{"compound": "Co2NiSi2", "space_group": "Pmma, No. 51", "method": "r²SCAN", "Bader partial charge averaged over Co sites [e]": -0.42, "Bader partial charge averaged over Ni sites [e]": -0.14, "Bader partial charge averaged over Si sites [e]": 0.50}
{"compound": "MoCoIr2", "space_group": "Ama2, No. 40", "method": "r²SCAN", "Bader partial charge averaged over Mo sites [e]": 1.06, "Bader partial charge averaged over Co sites [e]": 0.18, "Bader partial charge averaged over Ir sites [e]": -0.62}
{"compound": "La2YAu3", "space_group": "Cmmm, No. 65", "method": "r²SCAN", "Bader partial charge averaged over La sites [e]": 1.46, "Bader partial charge averaged over Y sites [e]": 1.75, "Bader partial charge averaged over Au sites [e]": -1.56}
{"compound": "TiPdSn", "space_group": "P6_3/mmc, No. 194", "method": "r²SCAN", "Bader partial charge averaged over Ti sites [e]": 1.23, "Bader partial charge averaged over Pd sites [e]": -1.08, "Bader partial charge averaged over Sn sites [e]": -0.14}
{"compound": "FrBaSb", "space_group": "Pnma, No. 62", "method": "r²SCAN+rVV10", "Bader partial charge averaged over Fr sites [e]": 0.63, "Bader partial charge averaged over Ba sites [e]": 1.24, "Bader partial charge averaged over Sb sites [e]": -1.87}
{"compound": "CaBi(BO3)2", "space_group": "R-3", "method": "r²SCAN", "Bader partial charge averaged over Ca sites [e]": 1.66, "Bader partial charge averaged over Bi sites [e]": 2.28, "Bader partial charge averaged over B sites [e]": 2.41, "Bader partial charge averaged over O sites [e]": -1.46}
{"compound": "V4CoPt5", "space_group": "Pmmm, No. 47", "method": "r²SCAN", "Bader partial charge averaged over V sites [e]": 1.16, "Bader partial charge averaged over Co sites [e]": 0.40, "Bader partial charge averaged over Pt sites [e]": -1.01}
{"compound": "K3AsO3Se", "space_group": "P21/m", "method": "r²SCAN", "Bader partial charge averaged over K sites [e]": 0.85, "Bader partial charge averaged over As sites [e]": 2.29, "Bader partial charge averaged over O sites [e]": -1.30, "Bader partial charge averaged over Se sites [e]": -0.94}
{"compound": "NiFe5(PO4)6", "space_group": "P1, No. 1", "method": "r²SCAN+U", "Bader partial charge averaged over Ni sites [e]": 1.63, "Bader partial charge averaged over Fe sites [e]": 2.05, "Bader partial charge averaged over P sites [e]": 3.90, "Bader partial charge averaged over O sites [e]": -1.47}
{"compound": "MgHfZr2C", "space_group": "P4/mmm, No. 123", "method": "r²SCAN", "Bader partial charge averaged over Mg sites [e]": 1.42, "Bader partial charge averaged over Hf sites [e]": 0.19, "Bader partial charge averaged over Zr sites [e]": 0.58, "Bader partial charge averaged over C sites [e]": -2.78}
{"compound": "SrMgPt2Al", "space_group": "I-4m2, No. 119", "method": "r²SCAN", "Bader partial charge averaged over Sr sites [e]": 1.41, "Bader partial charge averaged over Mg sites [e]": 1.57, "Bader partial charge averaged over Pt sites [e]": -2.33, "Bader partial charge averaged over Al sites [e]": 1.68}
{"compound": "barium ditelluride", "space_group": "Pnma, No. 62", "method": "r²SCAN+rVV10", "Bader partial charge averaged over Ba sites [e]": 1.37, "Bader partial charge averaged over Te sites [e]": -0.68}